CdGeK$_{2}$Se$_{4}$ (I-42m) was studied in PBEsol, where its elastic tensor component C$_{13}$ equals 9.79 GPa, its elastic tensor component C$_{33}$ equals 71.81 GPa, its elastic tensor component C$_{44}$ equals 8.47 GPa, its ν (Hill average) equals 0.279, its polycrystalline longitudinal sound velocity equals 2.979 km s⁻¹ and its aggregate shear-wave velocity V$_{S}$ equals 1.650 km s⁻¹.

Within PBEsol, Fe2CoNi2 (R-3m) is found to have an elastic tensor component C$_{13}$ of 104.0 GPa, an elastic tensor component C$_{33}$ of 387.1 GPa, an elastic tensor component C$_{44}$ of 57.91 GPa, a largest local magnetic moment (spin contribution) of 2.349 Bohr magnetons, a ν (Hill average) of 0.329 and a polycrystalline longitudinal sound velocity of 5.439 km s⁻¹.

IrTa (I4$_{1}$/amd) was studied in PBEsol, where its elastic tensor component C$_{13}$ equals 221.6 GPa, its elastic tensor component C$_{33}$ equals 396.8 GPa, its elastic tensor component C$_{44}$ equals 112.9 GPa, its ν (Hill average) equals 0.349, its polycrystalline longitudinal sound velocity equals 4.670 km s⁻¹ and its aggregate shear-wave velocity V$_{S}$ equals 2.251 km s⁻¹.

Within LDA, NiAs-type nickel polonide is found to have an elastic tensor component C$_{13}$ of 82.93 GPa, an elastic tensor component C$_{33}$ of 144.3 GPa, an elastic tensor component C$_{44}$ of 44.46 GPa, a ν (Hill average) of 0.337, a polycrystalline longitudinal sound velocity of 3.726 km s⁻¹ and an aggregate shear-wave velocity V$_{S}$ of 1.849 km s⁻¹.

Within PBEsol, InAl4P3Sb2 (R3m) is found to have an elastic tensor component C$_{13}$ of 36.43 GPa, an elastic tensor component C$_{33}$ of 130.9 GPa, an elastic tensor component C$_{44}$ of 29.24 GPa, a ν (Hill average) of 0.279, an empirically predicted hardness H$_{V}$ of 5.167 GPa and a polycrystalline longitudinal sound velocity of 5.452 km s⁻¹.

AlBaPdZn (R3m) was studied in PBEsol, where its elastic tensor component C$_{13}$ equals 19.93 GPa, its elastic tensor component C$_{33}$ equals 80.63 GPa, its elastic tensor component C$_{44}$ equals 8.49 GPa, its ν (Hill average) equals 0.336, its polycrystalline longitudinal sound velocity equals 3.710 km s⁻¹ and its aggregate shear-wave velocity V$_{S}$ equals 1.842 km s⁻¹.

Within PBEsol, CoPd$_{2}$Pt$_{2}$ (I4/mmm) is found to have an elastic tensor component C$_{13}$ of 183.4 GPa, an elastic tensor component C$_{33}$ of 314.9 GPa, an elastic tensor component C$_{44}$ of 107.5 GPa, a largest local magnetic moment (spin contribution) of 2.016 Bohr magnetons, a ν (Hill average) of 0.326 and a polycrystalline longitudinal sound velocity of 4.799 km s⁻¹.

Al$_{2}$CaTe$_{4}$ (P4/nbm) was studied in PBEsol, where its elastic tensor component C$_{13}$ equals 16.35 GPa, its elastic tensor component C$_{33}$ equals 83.87 GPa, its elastic tensor component C$_{44}$ equals 19.04 GPa, its ν (Hill average) equals 0.264, its polycrystalline longitudinal sound velocity equals 3.362 km s⁻¹ and its aggregate shear-wave velocity V$_{S}$ equals 1.904 km s⁻¹.

Within r2SCAN, CoPd4Al5 (P4/mmm) is found to have an elastic tensor component C$_{13}$ of 144.3 GPa, an elastic tensor component C$_{33}$ of 225.2 GPa, an elastic tensor component C$_{44}$ of 98.42 GPa, a largest local magnetic moment (spin contribution) of 1.001 Bohr magnetons, a ν (Hill average) of 0.319 and a polycrystalline longitudinal sound velocity of 5.944 km s⁻¹.

Within PBEsol, Ti5NbCo4 (P4/mmm) is found to have an elastic tensor component C$_{13}$ of 149.3 GPa, an elastic tensor component C$_{33}$ of 145.8 GPa, an elastic tensor component C$_{44}$ of 69.12 GPa, a largest local magnetic moment (spin contribution) of 0.760 Bohr magnetons, a ν (Hill average) of 0.381 and a polycrystalline longitudinal sound velocity of 5.524 km s⁻¹.

Within PBEsol, Sc2NbZn (P4/mmm) is found to have an elastic tensor component C$_{13}$ of 79.51 GPa, an elastic tensor component C$_{33}$ of 128.8 GPa, an elastic tensor component C$_{44}$ of 64.55 GPa, a ν (Hill average) of 0.295, a polycrystalline longitudinal sound velocity of 5.252 km s⁻¹ and an aggregate shear-wave velocity V$_{S}$ of 2.832 km s⁻¹.

V2In (I4/mmm) was studied in PBEsol, where its elastic tensor component C$_{13}$ equals 94.69 GPa, its elastic tensor component C$_{33}$ equals 218.2 GPa, its elastic tensor component C$_{44}$ equals 111.4 GPa, its ν (Hill average) equals 0.244, its polycrystalline longitudinal sound velocity equals 5.897 km s⁻¹ and its aggregate shear-wave velocity V$_{S}$ equals 3.433 km s⁻¹.

MgPbSSe (P-6m2) was studied in PBEsol, where its elastic tensor component C$_{13}$ equals 40.95 GPa, its elastic tensor component C$_{33}$ equals 135.4 GPa, its elastic tensor component C$_{44}$ equals 27.15 GPa, its ν (Hill average) equals 0.312, its polycrystalline longitudinal sound velocity equals 3.952 km s⁻¹ and its aggregate shear-wave velocity V$_{S}$ equals 2.064 km s⁻¹.

Within LDA, Ge6 S1 Se1 Te4 (P3m1, No. 156) is found to have an elastic tensor component C$_{13}$ of 28.53 GPa, an elastic tensor component C$_{33}$ of 56.76 GPa, an elastic tensor component C$_{44}$ of 33.75 GPa and a ν (Hill average) of 0.248.

CsI$_{6}$In$_{2}$La (R3) was studied in PBEsol, where its elastic tensor component C$_{13}$ equals 8.11 GPa, its elastic tensor component C$_{33}$ equals 10.81 GPa, its elastic tensor component C$_{44}$ equals 3.89 GPa and its ν (Hill average) equals 0.419.

Within PBEsol, Al$_{4}$AsPSb$_{2}$ (P3m1) is found to have an elastic tensor component C$_{13}$ of 33.14 GPa, an elastic tensor component C$_{33}$ of 131.8 GPa, an elastic tensor component C$_{44}$ of 25.91 GPa, a ν (Hill average) of 0.280, an empirically predicted hardness H$_{V}$ of 4.939 GPa and a polycrystalline longitudinal sound velocity of 5.330 km s⁻¹.

Fe$_{5}$Ni$_{2}$PdPt$_{2}$ (P4/mmm) was studied in PBEsol, where its elastic tensor component C$_{13}$ equals 163.0 GPa, its elastic tensor component C$_{33}$ equals 314.6 GPa, its elastic tensor component C$_{44}$ equals 130.1 GPa, its largest local magnetic moment (spin contribution) equals 2.832 Bohr magnetons, its ν (Hill average) equals 0.292 and its polycrystalline longitudinal sound velocity equals 5.482 km s⁻¹.

MnFe5Ni6 (P4/mmm) was studied in PBEsol, where its elastic tensor component C$_{13}$ equals 159.5 GPa, its elastic tensor component C$_{33}$ equals 347.2 GPa, its elastic tensor component C$_{44}$ equals 150.5 GPa, its largest local magnetic moment (spin contribution) equals 2.562 Bohr magnetons and its ν (Hill average) equals 0.275.

Within PBEsol, MnSn$_{2}$Y$_{6}$ (P-62m) is found to have an elastic tensor component C$_{13}$ of 47.63 GPa, an elastic tensor component C$_{33}$ of 68.73 GPa, an elastic tensor component C$_{44}$ of 40.44 GPa, a largest local magnetic moment (spin contribution) of 2.550 Bohr magnetons, a ν (Hill average) of 0.277 and a polycrystalline longitudinal sound velocity of 4.116 km s⁻¹.

Au$_{4}$ScV (P4/mmm) was studied in PBEsol, where its elastic tensor component C$_{13}$ equals 113.0 GPa, its elastic tensor component C$_{33}$ equals 281.3 GPa, its elastic tensor component C$_{44}$ equals 79.51 GPa, its largest local magnetic moment (spin contribution) equals 1.550 Bohr magnetons and its ν (Hill average) equals 0.349.

Within PBEsol, Co$_{3}$Ir$_{4}$Ru (P4/mmm) is found to have an elastic tensor component C$_{13}$ of 223.8 GPa, an elastic tensor component C$_{33}$ of 487.9 GPa, an elastic tensor component C$_{44}$ of 244.3 GPa, a largest local magnetic moment (spin contribution) of 1.107 Bohr magnetons, a ν (Hill average) of 0.240 and a polycrystalline longitudinal sound velocity of 5.821 km s⁻¹.

Hf$_{2}$RuTa (P4/mmm) was studied in PBEsol, where its elastic tensor component C$_{13}$ equals 129.7 GPa, its elastic tensor component C$_{33}$ equals 226.1 GPa, its elastic tensor component C$_{44}$ equals 91.02 GPa, its ν (Hill average) equals 0.304, its polycrystalline longitudinal sound velocity equals 4.343 km s⁻¹ and its aggregate shear-wave velocity V$_{S}$ equals 2.304 km s⁻¹.

Ni$_{4}$Pd$_{4}$Pt (I4/mmm) was studied in PBEsol, where its elastic tensor component C$_{13}$ equals 185.5 GPa, its elastic tensor component C$_{33}$ equals 267.2 GPa, its elastic tensor component C$_{44}$ equals 116.1 GPa, its largest local magnetic moment (spin contribution) equals 0.797 Bohr magnetons, its ν (Hill average) equals 0.335 and its polycrystalline longitudinal sound velocity equals 5.154 km s⁻¹.

MgScY$_{2}$ (P4/mmm) was studied in optPBE-vdW, where its elastic tensor component C$_{13}$ equals 38.79 GPa, its elastic tensor component C$_{33}$ equals 45.67 GPa, its elastic tensor component C$_{44}$ equals 32.23 GPa, its ν (Hill average) equals 0.314, its polycrystalline longitudinal sound velocity equals 4.255 km s⁻¹ and its aggregate shear-wave velocity V$_{S}$ equals 2.218 km s⁻¹.